| Formula | Symmetry | Method | Result |
|---|---|---|---|
| hexagonal SrIr3Cu2 | P6/mmm | r2SCAN | magnitude of the Ir spin magnetic moment with spin-orbit coupling 0.28 μ_B |
| tetragonal Rb3NpF8 | I4/mmm | r2SCAN+U | magnitude of the Np spin magnetic moment with spin-orbit coupling 1.69 μ_B; net spin moment with SOC 1.88 μB per formula unit |
| triclinic CeFeW3O12 | P-1 | r2SCAN+U | magnitude of the Ce spin magnetic moment with spin-orbit coupling 0.91 μ_B; magnitude of the Fe spin magnetic moment with spin-orbit coupling 3.96 μ_B; net spin moment with SOC 0.99 μB per formula unit |
| rhombohedral CsWCl6 (cesium hexachlorotungstate(V)) | R-3 | r2SCAN+U+rVV10 | magnitude of the W spin magnetic moment with spin-orbit coupling 0.59 μ_B |
| In2AmTe4 | Cccm | r2SCAN+rVV10 | magnitude of the Am spin magnetic moment with spin-orbit coupling 6.51 μ_B |
| CrPtZn2 | Fm-3m | r2SCAN | magnitude of the Cr spin magnetic moment with spin-orbit coupling 3.49 μ_B |
| rhombohedral Zr3Co8Pt | R3m | r2SCAN | magnitude of the Zr spin magnetic moment with spin-orbit coupling 0.35 μ_B; net spin moment with SOC 10.35 μB per formula unit |
| monoclinic TiNb2Te2Se4 | Cm | r2SCAN+rVV10 | magnitude of the Nb spin magnetic moment with spin-orbit coupling 0.52 μ_B; net spin moment with SOC 1.61 μB per formula unit |
| tetragonal CrIr5P | P4/mmm | r2SCAN | magnitude of the Cr spin magnetic moment with spin-orbit coupling 2.09 μ_B; net spin moment with SOC 1.40 μB per formula unit |
| rhombohedral K2TlPu3O12 | R-3m | r2SCAN | magnitude of the Pu spin magnetic moment with spin-orbit coupling 0.95 μ_B; net spin moment with SOC 0.96 μB per formula unit |
| cubic MnNpF6 | Fm-3m | r2SCAN+U | magnitude of the Mn spin magnetic moment with spin-orbit coupling 4.25 μ_B; magnitude of the Np spin magnetic moment with spin-orbit coupling 2.44 μ_B |
| rhombohedral CaSbF6 | R-3 | r2SCAN | magnitude of the Sb spin magnetic moment with spin-orbit coupling 0.18 μ_B |
| orthorhombic Ni14IrCu | Amm2 | r2SCAN | magnitude of the Ir spin magnetic moment with spin-orbit coupling 0.59 μ_B; net spin moment with SOC 10.87 μB per formula unit |
| orthorhombic CaNiIr | Imma | r2SCAN | magnitude of the Ni spin magnetic moment with spin-orbit coupling 0.00 μ_B; net spin moment with SOC 0.00 μB per formula unit |
| rhombohedral Co2PdSn4 | R-3m | r2SCAN | magnitude of the Co spin magnetic moment with spin-orbit coupling 0.32 μ_B |
| orthorhombic LiCrUS4 | Imma | r2SCAN | magnitude of the Cr spin magnetic moment with spin-orbit coupling 2.84 μ_B; magnitude of the U spin magnetic moment with spin-orbit coupling 1.81 μ_B; net spin moment with SOC 4.91 μB per formula unit |